Ga5P3As2 (Cm)
functional: r2SCAN
compression modulus: 81 GPa